Calculated properties

Within v2-sregTM, IrCuHgGa in I-4m2 is found to have a density of states within about 0.2 eV of the Fermi energy of 0.371 states/eV per atom and an average vF of 6.446 10⁵ m/s.
Rb2Pb2PAs in P3m1 was studied in DFT (PBEsol), where its density ρ equals 5.703 g/cm^3, its mean nearest-neighbour distance equals 2.952 angstrom, its lattice parameter along the a axis equals 4.234 angstrom, its lattice parameter c equals 12.96 angstrom and its average distance from the Pb site to its 3 nearest neighbors equals 2.779 angstrom.
ordered Hf0.5Zr0.5N in C2/m (biaxially strained by +0.5% in the (001) plane) was studied in r2SCAN meta-GGA, where its cell volume per atom equals 11.9 Å³ per atom.
C8H28F6N2O4V2 in P-1 (at 1 GPa) was studied in DFT-LDA, where its theoretical band-gap energy equals 1.07 eV.